When Zn$_2$Cd$_3$SSe$_4$ (space group Imm2, #44) (+1.5% biaxial strain in the (001) plane) is calculated with Stillinger-Weber (force field), the energy relative to the unstrained cell is 3.470 meV/atom and the mean in-plane stress, positive in tension is 1.460 GPa.

When CsO (cesium oxide) (space group Cmce, #64) (+1.5% uniaxial strain along [010]) is calculated with DFT-LDA, the energy relative to the unstrained cell is 0.497 meV/atom and the uniaxial stress, positive in tension is 0.515 GPa.

We ran r²SCAN+D3(BJ) on HfZr2S2Se4 (space group P3m1) (-1.5% biaxial strain in the (0001) plane) and found that its energy relative to the unstrained cell is 5.345 meV/atom and its mean in-plane stress, positive in tension is -2.396 GPa.

We ran PET-OMat-S (machine-learned potential) on PbCdSn$_2$Se$_4$ (lead cadmium tin selenide) (space group C2/m, #12) (+3% biaxial strain in the (010) plane, other dimensions held) and found that its energy relative to the unstrained cell is 14.37 meV/atom and its mean in-plane stress, positive in tension is 2.303 GPa.